formula  space group  method  remark  top optical phonon [cm⁻¹]
Mo₃GeSi₅  Cm  PET-OMat-S (machine-learned potential)  without LO-TO splitting  412
NiCuAl5  R3m  EAM (force field)  without LO-TO splitting  292